Calculated properties

r2SCAN predicts that orthorhombic SrCaAu (Pnma) has a nearest neighbours (Ca–Au) of 3.09 Å and a nearest neighbours (Sr–Au) of 3.43 Å.

r²SCAN+U predicts that cubic Sr2MgFeO6 (Fm-3m) has a unscreened plasma energy of free electrons of 2.10 eV, a lowest plasmon of 1.06 eV, a width of clear window above plasmon of 0.00 eV, a sunlight absorbed by an opaque piece of 72 %, a daylight through a 10 nm film of 54 % and a mean interband ε2 from 800 to 2500 nm of 2.0.

r2SCAN predicts that orthorhombic YSn (Pnma) has a reflectance (450 nm) of 46 %, a reflectance (550 nm) of 45 %, a reflectance (633 nm) of 45 % and a reflectance (650 nm) of 45 %.

r2SCAN predicts that monoclinic CuAg2Zn4 (C2/m) has a field gradient Vzz (Cu) of -1.84 ×10²¹ V/m², a field gradient's asymmetry (Cu) of 0.49, a quadrupole coupling size (Cu) of 9.77 MHz, a highest NQR line (Cu) of 5.08 MHz, a field gradient Vzz (Ag) of 4.25 ×10²¹ V/m² and a field gradient's asymmetry (Ag) of 0.91.